With r²SCAN, we obtain for Cu3ZrSe4 (P-43m) a mean net atomic charge of Cu from Bader analysis of 0.34 e, a mean net atomic charge of Zr from Bader analysis of 1.79 e and a mean net atomic charge of Se from Bader analysis of -0.71 e.
Calculations on CuAu5 (#65) with r²SCAN yield a mean net atomic charge of Cu from Bader analysis of 0.44 e and a mean net atomic charge of Au from Bader analysis of -0.09 e.
Calculations on C8H12F6N4O6S2Zn (#2) with r2SCAN+rVV10 yield a mean net atomic charge of Zn from Bader analysis of 1.47 e, a mean net atomic charge of C from Bader analysis of 1.07 e, a mean net atomic charge of O from Bader analysis of -1.39 e, a mean net atomic charge of N from Bader analysis of -1.37 e, a mean net atomic charge of H from Bader analysis of 0.07 e and a mean net atomic charge of S from Bader analysis of 3.50 e.
Calculations on Ti5NiZn4 (#123) with r²SCAN yield a mean net atomic charge of Ti from Bader analysis of 1.05 e, a mean net atomic charge of Ni from Bader analysis of -1.30 e and a mean net atomic charge of Zn from Bader analysis of -0.99 e.
Calculations on RbLiCaBr4 (#11) with r2SCAN+rVV10 yield a mean net atomic charge of Rb from Bader analysis of 0.86 e, a mean net atomic charge of Li from Bader analysis of 0.88 e, a mean net atomic charge of Ca from Bader analysis of 1.59 e and a mean net atomic charge of Br from Bader analysis of -0.83 e.
With r²SCAN, we obtain for Tb3NiSi2 (#62) a mean net atomic charge of Tb from Bader analysis of 1.42 e, a mean net atomic charge of Ni from Bader analysis of -0.99 e and a mean net atomic charge of Si from Bader analysis of -1.64 e.
Calculations on CsGdS2 (#194) with r2SCAN+rVV10 yield a mean net atomic charge of Cs from Bader analysis of 0.78 e, a mean net atomic charge of Gd from Bader analysis of 1.94 e and a mean net atomic charge of S from Bader analysis of -1.36 e.
With r²SCAN, we obtain for Y2FeNiC (#123) a mean net atomic charge of Y from Bader analysis of 1.66 e, a mean net atomic charge of Fe from Bader analysis of -0.06 e, a mean net atomic charge of Ni from Bader analysis of -1.42 e and a mean net atomic charge of C from Bader analysis of -1.83 e.
Calculations on NiB12H12 (C2/c) with r2SCAN+rVV10 yield a mean net atomic charge of Ni from Bader analysis of 1.01 e, a mean net atomic charge of B from Bader analysis of 0.50 e and a mean net atomic charge of H from Bader analysis of -0.58 e.
Calculations on SrMnPdAs2 (#119) with r²SCAN yield a mean net atomic charge of Sr from Bader analysis of 1.44 e, a mean net atomic charge of Mn from Bader analysis of 0.83 e, a mean net atomic charge of Pd from Bader analysis of -0.45 e and a mean net atomic charge of As from Bader analysis of -0.91 e.
Calculations on Na3Pb2NbSe6 (#12) with r2SCAN+rVV10 yield a mean net atomic charge of Na from Bader analysis of 0.86 e, a mean net atomic charge of Pb from Bader analysis of 0.96 e, a mean net atomic charge of Nb from Bader analysis of 1.86 e and a mean net atomic charge of Se from Bader analysis of -1.06 e.
Calculations on Ca2MgPd4Sb3 (#115) with r²SCAN yield a mean net atomic charge of Ca from Bader analysis of 1.45 e, a mean net atomic charge of Mg from Bader analysis of 1.54 e, a mean net atomic charge of Pd from Bader analysis of -0.92 e and a mean net atomic charge of Sb from Bader analysis of -0.25 e.
With r²SCAN, we obtain for beta-potassium hexafluoroaluminate a mean net atomic charge of K from Bader analysis of 0.90 e, a mean net atomic charge of Al from Bader analysis of 2.63 e and a mean net atomic charge of F from Bader analysis of -0.89 e.
With r²SCAN, we obtain for MoMnPt2 (#123) a mean net atomic charge of Mo from Bader analysis of 0.88 e, a mean net atomic charge of Mn from Bader analysis of 0.88 e and a mean net atomic charge of Pt from Bader analysis of -0.88 e.
Calculations on BiAs3 (#166) with r2SCAN+rVV10 yield a mean net atomic charge of Bi from Bader analysis of 0.57 e and a mean net atomic charge of As from Bader analysis of -0.19 e.
With r²SCAN, we obtain for Ca2LaCu4Ga2 (#12) a mean net atomic charge of Ca from Bader analysis of 1.32 e, a mean net atomic charge of La from Bader analysis of 1.38 e, a mean net atomic charge of Cu from Bader analysis of -0.68 e and a mean net atomic charge of Ga from Bader analysis of -0.64 e.
With r²SCAN, we obtain for CaMg2Ga2N4 (#8) a mean net atomic charge of Ca from Bader analysis of 1.50 e, a mean net atomic charge of Mg from Bader analysis of 1.68 e, a mean net atomic charge of Ga from Bader analysis of 1.54 e and a mean net atomic charge of N from Bader analysis of -1.99 e.
Calculations on Pd3PtIn4 (#146) with r²SCAN yield a mean net atomic charge of Pd from Bader analysis of -0.54 e, a mean net atomic charge of Pt from Bader analysis of -0.97 e and a mean net atomic charge of In from Bader analysis of 0.65 e.
Calculations on CeNiSnH (#62) with r²SCAN yield a mean net atomic charge of Ce from Bader analysis of 1.48 e, a mean net atomic charge of Ni from Bader analysis of -0.56 e, a mean net atomic charge of Sn from Bader analysis of -0.42 e and a mean net atomic charge of H from Bader analysis of -0.51 e.
Calculations on CrRuO4 (#65) with r2SCAN+U yield a mean net atomic charge of Cr from Bader analysis of 2.00 e, a mean net atomic charge of Ru from Bader analysis of 2.05 e and a mean net atomic charge of O from Bader analysis of -1.01 e.
With r²SCAN, we obtain for La3YAl4 (#123) a mean net atomic charge of La from Bader analysis of 1.09 e, a mean net atomic charge of Y from Bader analysis of 1.38 e and a mean net atomic charge of Al from Bader analysis of -1.16 e.
With r2SCAN+rVV10, we obtain for BaRhAuBi2 (#11) a mean net atomic charge of Ba from Bader analysis of 1.29 e, a mean net atomic charge of Rh from Bader analysis of -0.75 e, a mean net atomic charge of Au from Bader analysis of -0.65 e and a mean net atomic charge of Bi from Bader analysis of 0.06 e.
With r²SCAN, we obtain for V5NiPt4 (#123) a mean net atomic charge of V from Bader analysis of 1.06 e, a mean net atomic charge of Ni from Bader analysis of -0.89 e and a mean net atomic charge of Pt from Bader analysis of -1.11 e.
With r2SCAN+rVV10, we obtain for Fr2PaCl6 (P-3m1) a mean net atomic charge of Fr from Bader analysis of 0.89 e, a mean net atomic charge of Pa from Bader analysis of 2.48 e and a mean net atomic charge of Cl from Bader analysis of -0.71 e.